Computed values

non-crystalline HfO2 with 6.7 surface OH groups per square nanometer, HfCl4 adsorbed on a full inhibitor layer of 1,3-dimethylimidazol-2-ylidene (bound by IMe + H* → C5H9N2*; 0.8 per nm²), 1.19 nm² cell, gas at 10 Pa by transition-state theory on HSE06-D3(BJ)//r²SCAN+rVV10 (remark: not checked against measurements; one patch of a glass that a learned potential made; with estimated vibrations) → base-10 logarithm of the equilibrium fractional coverage of the intact adsorbate at 250 °C, without reactions 0.0